At the rev-vdW-DF2 level, the band of the bend of OH bonded to Si (the lower in wavenumber of 2 such; one mode per cell) at the reacting site before the step O-H* + SiPh(OMe)3 → O-SiPh(OMe)2* + MeOH on alpha-cristobalite SiO₂ (101) surface carrying 4.9 × 10¹⁴ single silanols/cm² (cell covering 1.6 square nanometres) (remark: not checked against measurements) shows an IIR per cell (E ⊥ surface) of 120 km/mol.
At the r2SCAN+rVV10 level, the band of the bend of SiH bonded to Ge and two Si (the lower in wavenumber of 2 such; one mode per cell) at the reacting site before the step H* + Cl* → HCl(g) (at the two atoms of one dimer (Si-H and Ge-Cl)) on slab of Si(001) with an otherwise unterminated 2×1 surface (cell covering 2.4 square nanometres) (remark: not checked against measurements; this method's intensities are noisy on Si and Ge, and weak ones by twofold or more) shows an IIR per cell (E ⊥ surface) of 0.1 km/mol.